DFT results

Compound	Theory	Remark	Enthalpy change from reactants to products at 298 K [kJ/mol]
formation of CoH(SiH3)(CO)3 from Co(CO)3 and SiH4 by gas-phase oxidative addition	PBE0-D3(BJ)//ωB97X-D3(BJ)	the same calculation in ωB97M-V missed its lab check on transition metals' reaction enthalpies; the bond is only partly broken in the product	-54.1